double perovskite Ba2InSbO6
functional: r²SCAN
energy above hull: 0.0 meV/atom
cohesive energy: 5.02 eV/atom
density: 7.08 g/cm³
formation energy with spin-orbit coupling: -2.404 eV/atom
lab value: Ba2InSbO6 (tetragonal): density 7.33 g/cm³

MgHfSe3 (Cmc2_1)
functional: r²SCAN+rVV10 shifted to the HSE06 gap
refractive index at long wavelengths: 2.72
electronic permittivity: 7.39
refractive index at 589 nm: 3.08
birefringence at long wavelengths: 0.219
birefringence at 589 nm: 0.410
onset of direct absorption at 1 per μm: 2.23 eV